Calculated properties

CdSnSe2 [P4mm, #99] by rev-vdW-DF2 -> density 5.959 g/cm³, mean distance to the nearest neighbour 2.773 Å, lattice constant a 5.251 Å, lattice constant c 3.932 Å, mean distance from the Se site to its 4 nearest neighbours 2.835 Å
InCu2 [P-3m1, #164] by PBE -> density 8.200 g/cm³, mean distance to the nearest neighbour 2.626 Å, lattice constant a 2.993 Å, lattice constant c 6.314 Å, mean distance from the In site to its 12 nearest neighbours 2.910 Å
CdO [P42/mnm] by PBE+D3(BJ) -> density 6.142 g/cm³, mean distance to the nearest neighbour 2.178 Å, lattice constant a 6.136 Å, lattice constant c 3.688 Å, shortest distance from Cd to another atom 2.178 Å; vs experiment: CdO (rock-salt, Fm-3m): density = 8.2 g/cm³
In3Au2AlSb6 [C222, #21] by r2SCAN -> density 6.458 g/cm³, mean distance to the nearest neighbour 2.714 Å, lattice constant a 6.566 Å, lattice constant b 19.18 Å, lattice constant c 6.109 Å, mean distance from the Au site to its 4 nearest neighbours 2.673 Å